DFT results

When Al0.75Sc0.25N, layered hexagonal, buckling suppressed by constraint, Y dopant on 8.33% of cation sites (clamped to the wurtzite phase's (0001) plane at 0% biaxial strain, one quasi-random Al32Sc12Y4N48 cell) is calculated with r2SCAN+rVV10, the volume per cation is 21.32 Å^3, the c/a lattice parameter ratio is 1.391 and the in-plane film stress, averaged over the two in-plane directions (tensile > 0) is -24.3 GPa. We ran PBE0-D3(BJ)/SMD//B3LYP-D4 on the reaction [B(OH)3–F]⁻(aq) + H2O (B–F bond scission) (3 further explicit waters, in pure water, dissociative path) (remark: this method missed its lab check) and found that its activation free energy at 25 °C (largest rise from the reactants or any earlier minimum) is 40.8 kJ/mol and its log10 k (Eyring, per bond, k in s⁻¹, 25 °C, pure water) is 5.6. We ran ωB97M-V/SMD//B3LYP-D4 with no outer waters on [SnCl3(OH)2(H2O)]⁻(aq) (octahedral, singlet) and found that its smallest Sn–Cl Wiberg bond index (WBI) is 0.60, its highest Wiberg bond index (WBI) between Sn and Cl is 0.62, its Wiberg index W_Sn–OH is 0.58 and its Wiberg bond index for Sn–O(aqua) is 0.23. We ran transition-state theory on rev-vdW-DF2//r2SCAN+rVV10 on the reaction C2F3O2* → CF3* + CO2 at a full inhibitor layer of CF3COOH (bound by CF3COOH → C2O2F3* + ½ H2; 6.1 per nm²) on clean (111) facet of Cu (1.48 nm² cell) (remark: r2SCAN+rVV10 missed its lab check on layers' densities and losses; faster ways of decomposing weren't searched; other bonds change too; with estimated vibrations) and found that its common logarithm of the net per-site reaction rate in s⁻¹ at 150 °C, competition from other reactions ignored is -18.2, its common logarithm of the net per-site reaction rate in s⁻¹ at 250 °C, competition from other reactions ignored is -12.2, its common logarithm of the net per-site reaction rate in s⁻¹ at 350 °C, competition from other reactions ignored is -8.1 and its common logarithm of the net per-site reaction rate in s⁻¹ at 450 °C, competition from other reactions ignored is -5.2. When the band of the Si-C stretch of CH3 bonded to Si (mixed with the motion of the slab's own bonds; 4 modes per cell) on amorphous SiO2 with 4.1 Si-CH3 per nm² (1.5 nm² cell) is calculated with GGA-PBEsol (remark: one small patch, and a learned potential made the glass), the mean bond distance of the stretching bonds is 1.846 Å. When Ti on Sc's site in ScAl7N8 in Cm (an ordered alloy) is calculated with HSE, the d_min(Ti–N), q = +1 is 1.89 Å, the Ti dopant offset from the lattice site at q = +1 is 0.02 Å, the d_min(Ti–N), q = 0 is 1.96 Å, the Ti dopant offset from the lattice site at q = 0 is 0.05 Å, the d_min(Ti–N), q = -1 is 2.05 Å and the Ti dopant offset from the lattice site at q = -1 is 0.18 Å. When P_O in zeta-Nb2O5 (on the 4e site with 2 Nb neighbours at a mean 1.93 Å, in the growth that favours it most, with chemical potentials relative to the elements of -1 eV for P and -3.19 eV for O) is calculated with r2SCAN with HSE06 band edges (remark: a lower state may be missing; not checked against measurements), the formation energy at the VBM for charge state +3 is -5.54 eV, the formation energy at the VBM for charge state +1 is 1.28 eV, the formation energy at the VBM for charge state 0 is 4.57 eV and the formation energy at the VBM for charge state -1 is 7.56 eV. When the removal of one surface atom as NH3(g) on AlN(10-10), with one F on each top Al and one H on each top N, after adsorbing 2.2 HF per nm² (0.93 nm² cell) is calculated with HSE06//r2SCAN+rVV10 (remark: not checked against measurements; a rebuilt layer, which a real surface needn't reach; an upper bound), the removal energy at the easiest site found, with any ligands taken from the surface is 0.90 eV. When an O atom (bonded to 1 In and 3 Zn; 3.47 Å from the defect) at interstitial H (charge -1; as H on metal; nearest metals Zn at 1.6 Å, Zn at 1.7 Å, Zn at 2.7 Å, Zn at 2.7 Å and Zn at 2.8 Å) in amorphous In-Zn oxide (In:Zn = 1:5) is calculated with r²SCAN (remark: such values missed their lab check; a learned potential made the glass; usually not the lowest form at this charge), the ¹⁷O quadrupole coupling constant (C_Q) is -2.29 MHz and the electric-field-gradient (EFG) asymmetry η is 0.26. We ran PBE0-D3(BJ) on gaseous BMe2(NH2) and found that its molecular dipole moment is 1.19 D, its HOMO energy, E_HOMO is -8.09 eV, its calculated energy difference between the LUMO and the HOMO is 7.84 eV, its zero-point vibrational energy is 275.5 kJ/mol, its standard-state entropy at 298 K is 307 J/(mol K) and its calculated harmonic wavenumber of the strongest IR absorption band is 553 cm-1. When H_i in cubic diamond (C) (in its lowest form at each charge) is calculated with r²SCAN, the acceptor ionization energy (-1/0) is 3.38 eV, the ∂(ε(0/-1) − E_VBM)/∂P is 3 meV/GPa and the d(E_C − E_T)/dp, 0/-1 level is 2 meV/GPa. When the etch step (*N)2SiF2 + HF(g) + iPrOH(g) → (*N)SiF3 + *NH + CH3(CH(CH3)(OH))(g) (HF breaking the Si-N back bond, with iPrOH as the proton's relay; once the site has reacted with 1 HF; the site also has a dative bond to *NH2) on β-Si3N4(0001) with surface group densities of 6.0 nm⁻² for NH2 and 6.0 nm⁻² for NH (1.50 nm² cell) is calculated with transition-state theory on HSE06-D3(BJ)//r2SCAN+rVV10 (remark: r2SCAN+rVV10 missed its lab check on barriers; a lower adsorbed state, with the proton already passed, may exist; a lower path may exist), the log10 of the forward rate constant (s⁻¹) at 25 °C, starting from the adsorbed reactant is -11.9, the log10 of the forward rate constant (s⁻¹) at 250 °C, starting from the adsorbed reactant is -1.4 and the log10 of the forward rate constant (s⁻¹) at 600 °C, starting from the adsorbed reactant is 4.2. We ran optB88-vdW//rev-vdW-DF2 on IrCl(CO)2* ⟶ Ir(CO)2* + Cl* at the Si-terminated (011) facet of IrSi (lattice constants b < a < c) (remark: this method puts whole depositions too far uphill) and found that its surface reaction energy ΔE, each adsorbate in its own cell is -0.77 eV. We ran r2SCAN+rVV10 on lone ruthenium atom on a free-standing one-layer 1T-PtS2 membrane with two S vacancies, one in each face and as near each other as possible (where it lands) and found that its Bader effective charge of Ru, positive for electron loss is 0.48 e, its m_Hirshfeld(Ru) is 1.99 Bohr magnetons, its total magnetisation is 2 Bohr magnetons and its nearest-neighbour Ru–Pt distance is 2.50 Å. When the gas-phase reaction Si(NMe2)3(OtBu) → Si(NMe2)3 + OtBu is calculated with PBE0-D3(BJ) (remark: not checked against measurements), the DH_298 (bond dissociation enthalpy) is 480.3 kJ/mol and the ΔrS(298 K, 1 bar) is 220 J/(mol K). We ran GGA-PBEsol on V_Ni in fluorite-type NiSi2 (remark: not checked against measurements) and found that its principal value of the isotropic elastic dipole tensor, P (positive = expansive) is -5.9 eV. When Co_C in 4H-SiC (4H polytype, quasi-cubic (k) C site, charge -1, Co relaxed off the site, like an interstitial beside a vacancy) is calculated with HSE (remark: from a small supercell, whose images affect the defect strongly), the length of each of the 2nd through 3rd shortest Co–Si contacts, counting neighbors of Co and of its unrelaxed position is 2.09 Å, the Co–Si stretching force constant for the 2nd to 3rd nearest Si atoms among the neighbors of Co and of its initial site is 12.8 eV/Å², the interatomic distance between Co and the 4th through 5th closest of the silicon atoms adjacent to it or to its unrelaxed position is 2.41 Å, the stretching constant k(Co–Si) for the 4th–5th nearest Si among atoms neighboring Co or its starting site is 2.5 eV/Å², the interatomic distance between Co and the 6th nearest of the silicon atoms neighboring it or its starting position is 2.43 Å and the stretching constant k(Co–Si) for the 6th nearest Si among atoms neighboring Co or its starting site is 1.9 eV/Å². When the AlH(CH3)2Cl* + Rh(PF3)2* → Rh(CH3)(PF3)2* + AlH(CH3)Cl* step on the (110) surface of RhAl with mixed Al/Rh termination is calculated with RPBE//rev-vdW-DF2 (remark: this method puts whole depositions too far uphill; a bond is so stretched that an adsorbate may be little more than its pieces), the surface reaction energy ΔE, each adsorbate in its own cell is 0.37 eV. We ran scalar-relativistic PBE0 on an isolated pair of neutral Ta and Bi atoms (lowest electronic state found, relative to the separate atoms) (remark: not checked against measurements; lacks spin-orbit coupling, which matters here) and found that its pair interaction energy at an interatomic distance of 2 Å is 2.909 eV, its pair interaction energy at an interatomic distance of 2.2 Å is -0.891 eV and its pair interaction energy at an interatomic distance of 2.4 Å is -2.242 eV. We ran harmonic transition-state theory on RPBE//rev-vdW-DF2 on fluorine loss from adsorbed SiF4 (SiF4* → SiF3* + F*) on the Mo/Si-terminated (110) slab of tetragonal MoSi2 (remark: DFT didn't follow the whole path; the reactant is unbound in this method, so this means little) and found that its decadic logarithm of the forward rate coefficient in s⁻¹ at 200 °C is 3.8, its decadic logarithm of the forward rate coefficient in s⁻¹ at 300 °C is 5.2 and its decadic logarithm of the forward rate coefficient in s⁻¹ at 400 °C is 6.2. We ran rev-vdW-DF2 on the decomposition of surface-bound CHCO to surface-bound CHC and oxygen adatom on Ru(10-15) (remark: not checked against measurements) and found that its surface reaction energy ΔE, each adsorbate in its own cell is -1.26 eV. We ran ωB97M-V/SMD//B3LYP-D4 with no outer waters on the aqueous [Hf(CO3)(OH)2(H2O)3] complex (pentagonal bipyramidal, singlet, ligand bound by 2 O; ligand, in any protonation state: carbonate) and found that its lowest Wiberg bond order from Hf to the ligand's O is 0.48, its highest Wiberg bond order from Hf to the ligand's O is 0.49, its lowest Hf–OH Wiberg bond index is 0.81, its maximum hafnium–hydroxide bond order (Wiberg) is 0.82, its lowest Hf–H2O bond order (Wiberg) is 0.31 and its maximum hafnium–water bond order (Wiberg) is 0.35. When C_O-C_Al in α-Al2O3 (charge +3, atom: O with 1 C at 1.38 Å and 2 Al at 1.91 to 2.12 Å, 1.4 Å from the defect) is calculated with HSE06 ΔSCF on r2SCAN geometries (remark: such values missed their lab check), the O 1s core-level shift relative to the perfect crystal is 2.66 eV. When the initial uptake of Si2H6 with no inhibitor on pristine p(2×2) Si(100) with tilted dimers versus an amorphous Al2O3 surface with a coverage of 7.2 OH per nm² (precursor at 10 Pa) is calculated with transition-state theory on rev-vdW-DF2//r2SCAN+rVV10 (no better than guessing on published processes) (remark: this method missed its lab check on sticking probabilities; first steps on ideal surfaces, not a film's selectivity; one patch of a glass that a learned potential made; the limits are for a further step that takes 1 s or no time; the slab has a lower form; this approach missed its lab check on selectivity), the lower limit of log₁₀[r_uptake(bare Si)/r_uptake(Al2O3)] at 500 °C is 3.7, the lower limit of log₁₀[r_uptake(bare Si)/r_uptake(Al2O3)] at 600 °C is 3.5, the log₁₀ of the bare Si to Al2O3 uptake-rate ratio at 500 °C (upper limit) is 5.7 and the log₁₀ of the bare Si to Al2O3 uptake-rate ratio at 600 °C (upper limit) is 5.1. When the aqueous cleavage of the Ge-Ge bond of GeF3-GeH3 (a cluster model of germanium) by HF2⁻ (3 further explicit waters, etchant at 1 mol/L, associative path) is calculated with ωB97M-V/C-PCM//B3LYP-D4 (remark: this method missed its lab check; B3LYP-D4 and ωB97M-V disagree, so the saddle may be misplaced; ωB97M-V's barriers for Ge and SiGe are far above those from measured etch rates), the activation free energy at 25 °C (largest rise from the reactants or any earlier minimum) is 127.0 kJ/mol and the base-10 logarithm of the per-bond Eyring rate in s⁻¹ at 25 °C and an etchant concentration of 1 mol L⁻¹ is -9.5. We ran optB88-vdW//r2SCAN+rVV10 on the reaction RuCpEt(CO)2 → Ru(C5H5)Et(CO)* + CO (RuCpEt(CO)2 = dicarbonyl(cyclopentadienyl)(ethyl)ruthenium) on amorphous WO3 with 4.1 OH per nm² (a model of tungsten's native oxide) (1.46 nm² cell) (remark: r2SCAN+rVV10 missed its lab check on barriers; may be too low, as electrons probably enter the slab's coarsely sampled conduction band; one patch of a glass that a learned potential made) and found that its activation barrier relative to the adsorbed state is 1.91 eV and its E_TS relative to the separated reactants is 0.98 eV. When Ir(CH3)(CO)3/IrAl(110) with mixed Al/Ir termination is calculated with rev-vdW-DF2 (remark: some starts fell apart, so it may be short-lived), the net Bader charge of the adsorbate is -0.83 e, the adsorption-induced work function change at a coverage of one adsorbate per 1.02 nm² is 0.14 eV and the top harmonic vibrational frequency of the adsorbed species is 3036 cm-1. We ran binary-encounter-Bethe (BEB) theory on Hartree-Fock orbitals with an ωB97M-V threshold on gaseous Sn(CH2Ph)Cl3 (name: (benzyl)trichlorotin) (remark: not checked against measurements) and found that its electron-impact total ionization cross section (TICS) at 70 eV is 26.5 Å², its electron-impact total ionization cross section (TICS) at 100 eV is 25.6 Å², its electron-impact total ionization cross section (TICS) at 200 eV is 20.0 Å², its electron-impact total ionization cross section (TICS) at 500 eV is 11.6 Å² and its electron-impact total ionization cross section (TICS) at 1000 eV is 6.98 Å². When an ordered alloy with As on 1 of 8 Si sites in Si in Fd-3m, cubic (neutral Si7As cell of symmetry P-43m, in tension along [111], other stresses relaxed) is calculated with r²SCAN, the interatomic distance of the most elongated Si-As neighbor pair at 0% strain in tension is 2.439 Å, the interatomic distance of the most elongated Si-As neighbor pair at 1% strain in tension is 2.453 Å, the interatomic distance of the most elongated Si-As neighbor pair at 2.5% strain in tension is 2.475 Å, the interatomic distance of the most elongated Si-As neighbor pair at 5% strain in tension is 2.520 Å, the interatomic distance of the most elongated Si-As neighbor pair at 7.5% strain in tension is 2.583 Å and the interatomic distance of the most elongated Si-As neighbor pair at 10% strain in tension is 2.665 Å. When W(110) slab with a SiH3 adsorbate layer (1.14 nm² cell) is calculated with rev-vdW-DF2, the surface work function at 0.9 adsorbates/nm² is 4.88 eV, the mean net charge per adsorbate from Bader analysis, coverage 0.9 per nm² is -0.51 e, the surface work function at 3.5 adsorbates/nm² is 4.49 eV, the mean net charge per adsorbate from Bader analysis, coverage 3.5 per nm² is -0.56 e, the surface work function at 4.4 adsorbates/nm² is 4.45 eV and the mean net charge per adsorbate from Bader analysis, coverage 4.4 per nm² is -0.48 e. We ran r2SCAN+rVV10 on a free-standing (100) film of 6 cation layers cut from β (C2/m) Ga2O3 (indexed on a 12.2 × 3.0 × 5.8 Å cell, 2×1 cell, with 2 × (O replaced by NH) on each face per 35 Å² cell) (remark: not checked against measurements) and found that its percentage change from bulk in the separation of cation layers 1 and 2 (labelled from the surface inwards, mean of upper and lower faces) is 0.2 %, its percentage change from bulk in the separation of cation layers 2 and 3 (labelled from the surface inwards, mean of upper and lower faces) is -0.8 % and its percentage change from bulk in the separation of cation layers 3 and 4 (labelled from the surface inwards, mean of upper and lower faces) is 0.0 %. When HgCa2 in Pnma, orthorhombic (r2SCAN structure, axes b < a < c) is calculated with r2SCAN with spin–orbit coupling, the specific Sharvin conductance, (111) plane is 0.333 ×10¹⁵ S/m².